compound  case  functional  remark  average bond length of surface OH bridging 2 metal atoms [Å]  average Bader charge per surface OH group with 2 cation neighbors [e]  average Bader charge of surface H<sub>2</sub>O not bonded to any cation [e]  mean H<sub>2</sub>O–cation bond distance for surface H<sub>2</sub>O with 1 cation neighbour [Å]  average Bader charge per surface H<sub>2</sub>O with 1 cation neighbor [e]
a free-standing (-111) film of 3 cation layers cut from monoclinic (P21/c) HfO2  with 4 H2O taken up on each face per 44 Å² cell  r2SCAN+rVV10  not checked against measurements  2.16  -0.69  -0.01  2.31  0.01